Crystal & Symmetry & System & Theory & Atoms-in-molecules (AIM) charge of one hafnium atom 3.2 Å from the defect's center [e] & Atoms-in-molecules (AIM) charge of one oxygen atom 3.2 Å from the defect's center [e] & Atoms-in-molecules (AIM) charge of one oxygen atom 3.3 Å from the defect's center [e] & Atoms-in-molecules (AIM) charge of one oxygen atom 3.6 Å from the defect's center [e] & Bader charge on a single O atom at 3.7 Å from the defect centre, the lower of 2 distinct values there [e] & Average Bader charge of 2 O atoms 3.7 Å from the defect center (higher-valued of 2 types at that distance) [e] \\
\hline
monoclinic hafnium oxide & P2$_{1}$/c & Al$_{Hf}$-F$_{O}$, charge state 0, at the O site coordinated by 3 Hf at 2.04–2.14 Å & r²SCAN & 2.66 & -1.35 & -1.29 & -1.35 & -1.36 & -1.29 \\